First-principles data

## Pd4GeSi3 (Pm)
DFT (PBEsol) results
avg. NN distance at the Pd site (10 neighbors): 2.667 Å